Computed values

Calculations on As substituting for S (site 2 of 2) in ZnIn2S2Se2 [P1] (1 in 10) with r²SCAN yield a total magnetic moment per cell of 1 μ_B and a highest spin moment of any atom of 0.422 μ_B. With r²SCAN+rVV10, we obtain for the Pb<sub>Y</sub> defect in orthorhombic lanthanum yttriate [Pnma] (substitution level 1/8) a total magnetic moment per cell of 1 μ_B and a highest spin moment of any atom of 0.209 μ_B. Calculations on the Ni<sub>Al</sub> defect in gahnite (zinc aluminate) (substitution level 1/16) with PBEsol+SOC yield a total magnetic moment per cell of 1 μ_B, a highest spin moment of any atom of 0.722 μ_B and a largest orbital moment magnitude on any atom of 0.029 μ_B. Calculations on the Ge<sub>Al</sub> defect in In<sub>2</sub>GaAl<sub>3</sub>As<sub>6</sub> [P31m] (substitution level 1/9) with MS0 (remark: doubtful) yield a total magnetic moment per cell of 0.271 μ_B and a highest spin moment of any atom of 0.034 μ_B. Calculations on the Cu<sub>Ti</sub> defect in titanium trisulphide [P2<sub>1</sub>/m] (substitution level 1/8) with optPBE-vdW (remark: doubtful: the moment doesn't fit the electron count, so bands are partly filled on this k-mesh) yield a total magnetic moment per cell of 0.525 μ_B and a highest spin moment of any atom of 0.058 μ_B. Calculations on the neutral Li<sub>i</sub> defect in KNaTeBr<sub>6</sub> [P312] (27-site supercell) with GGA-PBEsol yield a total magnetic moment per cell of 1 μ_B and a highest spin moment of any atom of 0.130 μ_B. With PBEsol+SOC, we obtain for the Pt<sub>Te</sub> defect (6-fold site) in Te<sub>4</sub>O<sub>9</sub> [R-3] (substitution level 1/8) a total magnetic moment per cell of 0.034 μ_B and a highest spin moment of any atom of 0.009 μ_B. Calculations on the Pd<sub>Y</sub> defect in yttrium nickelate [Pnma] (substitution level 1/8) with r²SCAN yield a total magnetic moment per cell of 9 μ_B. With SCAN+rVV10, we obtain for the As<sub>Mo</sub> defect in tetragonal strontium molybdate(VI) (substitution level 1/4) a total magnetic moment per cell of 1 μ_B and a highest spin moment of any atom of 0.191 μ_B. With DFT-LDA, we obtain for a neutral As vacancy (site 3 of 4) in Ga4Al3P3As4 [R3m] (42-atom cell) (remark: doubtful: the moment doesn't fit the electron count, so bands are partly filled on this k-mesh) a total magnetic moment per cell of 0.778 μ_B and a highest spin moment of any atom of 0.062 μ_B. With GGA-PBEsol, we obtain for Nb substituting for Ge in chalcopyrite CdGeP2 [I-42d] (1 in 8) a total magnetic moment per cell of 1 μ_B and a highest spin moment of any atom of 0.462 μ_B. Calculations on the Au<sub>Sn</sub> defect in dicalcium stannate [Pbam] (substitution level 1/4) with r²SCAN yield a total magnetic moment per cell of 1 μ_B and a highest spin moment of any atom of 0.332 μ_B. With r²SCAN+D3(BJ)-ATM, we obtain for a neutral Cd-on-Sn antisite in Cd3ZnSn2O8 [Imm2] (28-atom cell) a total magnetic moment per cell of 2 μ_B and a highest spin moment of any atom of 0.371 μ_B. With GGA-PBEsol, we obtain for the As<sub>O</sub> defect in Hf<sub>2</sub>N<sub>2</sub>O [I4/mmm] (substitution level 1/5) a total magnetic moment per cell of 1 μ_B and a highest spin moment of any atom of 0.324 μ_B. Calculations on the neutral Ga<sub>Sb</sub> defect in Ga<sub>2</sub>AlPSb<sub>2</sub> [I-4m2] (30-site supercell) with r²SCAN yield a total magnetic moment per cell of 0.075 μ_B and a highest spin moment of any atom of 0.011 μ_B. With AM05, we obtain for the Bi<sub>Mn</sub> defect in betaII-dilithium manganese silicate (substitution level 1/4) a total magnetic moment per cell of 14 μ_B and a highest spin moment of any atom of 3.890 μ_B. Calculations on the Pd<sub>Si</sub> defect in silicon(IV) oxide [P6<sub>3</sub>22] (substitution level 1/12) with r²SCAN (remark: doubtful) yield a total magnetic moment per cell of 2 μ_B and a highest spin moment of any atom of 1.015 μ_B. With GGA-PBEsol, we obtain for the neutral Vac<sub>Zn</sub> defect (site 2 of 4) in MgCdZn<sub>4</sub>S<sub>6</sub> [P3m1] (36-site supercell) (remark: doubtful: the moment doesn't fit the electron count, so bands are partly filled on this k-mesh) a total magnetic moment per cell of 0.867 μ_B and a highest spin moment of any atom of 0.111 μ_B. With GGA-PBEsol, we obtain for the neutral Vac<sub>Cu</sub> defect in SrCuInSe<sub>3</sub> [P2<sub>1</sub>/m] (24-site supercell) (remark: doubtful) a total magnetic moment per cell of 0.255 μ_B and a highest spin moment of any atom of 0.034 μ_B. With MS1, we obtain for the Hf<sub>Ni</sub> defect in L12 Ni<sub>3</sub>Fe (substitution level 1/24) (remark: doubtful) a total magnetic moment per cell of 40.18 μ_B. Calculations on the Zr<sub>Al</sub> defect in monoclinic aluminum orthoniobate (substitution level 1/6) with GGA-PBEsol (remark: doubtful) yield a total magnetic moment per cell of 0.100 μ_B and a highest spin moment of any atom of 0.017 μ_B. With r²SCAN, we obtain for the neutral Vac<sub>Hg</sub> defect in HgZn<sub>3</sub>S<sub>3</sub>Te [Cm] (32-site supercell) (remark: doubtful: the moment doesn't fit the electron count, so bands are partly filled on this k-mesh) a total magnetic moment per cell of 0.667 μ_B and a highest spin moment of any atom of 0.121 μ_B. Calculations on the Re<sub>Zn</sub> defect in zinc molybdenum oxide [P2/c] (substitution level 1/4) with HLE16 yield a total magnetic moment per cell of 1.002 μ_B. Calculations on a neutral O interstitial in Sr4HfCoO8 [Cmmm] (28-atom cell) with AK13 yield a total magnetic moment per cell of 2 μ_B and a highest spin moment of any atom of 0.894 μ_B. Calculations on the N<sub>O</sub> defect (site 2 of 2) in Gd<sub>3</sub>YO<sub>6</sub> [R-3] (8.33% N doping) with r²SCAN yield a total magnetic moment per cell of 43 μ_B and a highest spin moment of any atom of 6.932 μ_B. With DFT-LDA, we obtain for the N<sub>O</sub> defect (site 1 of 3) in strontium metaniobate [C2/m] (substitution level 1/18) a total magnetic moment per cell of 1 μ_B and a highest spin moment of any atom of 0.610 μ_B. Calculations on the Se<sub>Ni</sub> defect in nickel orthogermanate [Fd-3m] (substitution level 1/8) with GAM yield a total magnetic moment per cell of 14 μ_B and a highest spin moment of any atom of 1.527 μ_B. With r²SCAN+rVV10, we obtain for Fe substituting for Sn in orthorhombic SrSnO3 [Pnma] (1 in 8) a total magnetic moment per cell of 4 μ_B and a highest spin moment of any atom of 3.321 μ_B. Calculations on a neutral Ni interstitial in KNiRhCl6 [P312] (27-atom cell) with GGA-PBEsol yield a total magnetic moment per cell of 6.001 μ_B and a highest spin moment of any atom of 1.361 μ_B. With r²SCAN, we obtain for the Rb<sub>Ba</sub> defect in tetragonal barium tungsten oxide (substitution level 1/4) a total magnetic moment per cell of 1 μ_B and a highest spin moment of any atom of 0.104 μ_B. Calculations on Br substituting for Se in W3Se2Te4 [P-6m2] (1 in 8) with r²SCAN (remark: doubtful) yield a total magnetic moment per cell of 0.125 μ_B and a highest spin moment of any atom of 0.043 μ_B. With AK13, we obtain for Au substituting for Pd in SrPdF5 [C2/c] (25% Au) (remark: doubtful: the moment doesn't fit the electron count, so bands are partly filled on this k-mesh) a total magnetic moment per cell of 0.678 μ_B and a highest spin moment of any atom of 0.452 μ_B.